Calculated properties

Crystal	Space group	System	Functional	Remark	Substitution energy [eV]
NbW<sub>3</sub>Mo<sub>2</sub>C<sub>3</sub>	P3m1	Mn incorporated on the Nb sublattice, 1/4 substitution	DFT-PBEsol	-	1.30
Ba<sub>2</sub>WInO<sub>6</sub>	Fm-3m	Cs incorporated on the Ba sublattice, 1/8 substitution	DFT-PBEsol	-	1.43
In<sub>5</sub>AlP<sub>4</sub>As<sub>2</sub>	Pm	Ge incorporated on the P sublattice (site 3 of 4), 1/16 substitution	DFT-r2SCAN	doubtful	1.67
Zr<sub>4</sub>RuN<sub>2</sub>	Cmcm	F incorporated on the N sublattice, 1/8 substitution	DFT-r2SCAN	-	-0.37
La<sub>2</sub>MnIr<sub>3</sub>	R-3m	Pt incorporated on the Ir sublattice, 1/12 substitution	DFT-PBEsol	-	-0.62
ScGe<sub>2</sub>	C2/c	Si incorporated on the Ge sublattice (site 2 of 3), 1/32 substitution	DFT-HSE06	-	0.17
stannite Cu<sub>2</sub>ZnSnS<sub>4</sub>	-	W incorporated on the Sn sublattice, 1/5 substitution	DFT-PBEsol	-	1.44
Mg<sub>2</sub>RhAl<sub>3</sub>	R-3m	Au incorporated on the Rh sublattice, 1/4 substitution	DFT-r2SCAN	doubtful	1.42
ilmenite-type ZnTiO<sub>3</sub>	R-3	Na incorporated on the Ti sublattice, 1/8 substitution	DFT-HSE06	doubtful: it includes the strain energy of another functional's geometry	11.54
CaTeO4	P2/c	Sb substituting for Ca, 1 in 8	r2SCAN+D3(BJ)-ATM	-	6.50
ordered Hf<sub>0.75</sub>Ti<sub>0.25</sub>S<sub>1.25</sub>Se<sub>0.75</sub>	Cm	Br incorporated on the Se sublattice (next to 2 Hf and 1 Ti), 1/9 substitution	r2SCAN+D3(BJ)	-	-0.57
NaCl-type ScS	-	In incorporated on the Sc sublattice, 1/27 substitution	r2SCAN+D3(BJ)-ATM	-	4.06